Sc2Se3 [Pnma], (010) surface, 7.6 Å film by PBE => theoretical band gap 1.55 eV [measured: bulk Sc2Se3 (Fddd): band gap 2.13 eV]